crystal & space group & case & functional & remark & result \\
\hline
Cs1 Cu3 In6 Si1 Te13 & #146 & temperature: 300 & Boltzmann equation in PET-MAD, on a structure that the potential relaxed and DFT didn't & - & relative coherence contribution to the lattice thermal conductivity at 300 K (BTE, machine-learned potential) 9.00 %; four-phonon scattering fraction for heat-carrying phonons at 300 K (BTE, MLIP) 12.0 %; MLIP-BTE mean free path Λ_50 at 50% thermal conductivity accumulation at 300 K 60.9 nm; MLIP lattice thermal conductivity in the a direction at 300 K from the phonon BTE 1.00 W m⁻¹ K⁻¹; phononic thermal conductivity κ_ph parallel to the crystallographic b axis at 300 K from the BTE with a machine learning potential (MLP) 1.00 W m⁻¹ K⁻¹; lattice thermal conductivity κ_L in the c direction at 300 K from the phonon BTE with a machine learning interatomic potential 0.96 W m⁻¹ K⁻¹ \\
Li1 O4 Sn1 Zn2 & #121 & - & r2SCAN & - & density 5.27 g/cm³; energy above the convex hull of competing phases 171 meV/atom; cohesive energy of the solid 3.96 eV per atom; density of states at the Fermi level 0.22 per eV per atom \\
hexagonal InGaO3 & P63/mmc & temperature: 300, bands: hse06, carriers: electrons, doping: 19 & perturbation theory (r2SCAN) & - & ion-clamped dielectric constant passed to AMSET 4.1 \\
Al4 Ni1 & #74 & - & r2SCAN & - & ΔE_f -0.3 eV per atom \\
Nb2 Pd1 Te6 & #12 & - & r2SCAN & - & ΔE_f -0.4 eV per atom \\
Ba3 In1 O12 Ta4 & #229 & - & r2SCAN & - & bulk modulus 199 GPa \\
ScInTeSe & R3m & (0001) surface & r2SCAN & may be polar & surface energy σ 0.4 J/m^2 \\
wurtsalt ZnZrN2 & #156 & - & HSE06 with spin-orbit coupling where it matters, at 300 K & - & n-type DOS effective mass m_d* at the HSE06 level 8.97 mₑ \\